When an O atom (of a hydroxyl; neighbours In at 2.19 Å (which has 6 O), In at 2.21 Å (6 O), In at 2.26 Å (6 O); H at 1.021 Å; 1.02 Å from the defect) at interstitial H (charge +1; as a hydroxyl; nearest metals Ga at 2.5 Å, Ga at 2.6 Å, In at 2.6 Å, In at 2.7 Å and In at 2.7 Å) in melt-quenched amorphous InGaZnO4 (quench rate 3 K/ps) (broadening of 1 eV, energy axis shifted so the ZnO peak matches experiment) is calculated with LAK with a full core hole on r²SCAN geometries (remark: such values missed their lab check; a learned potential made the glass), the onset energy of the oxygen K-edge NEXAFS spectrum at the 0.25 Mb level is 532.86 eV, the O K-edge absorption centroid position in the 528–548 eV window is 539.67 eV, the position of the 1st of 2 absorption peaks at the O K edge is 534.6 eV and the O K-edge NEXAFS peak energy (2nd peak out of 2) is 540.0 eV.